Simulation summary

Task: estimate the rVV10 result for WMo3Te8 in P-6m2.
Answer: heat of formation -0.1 eV/atom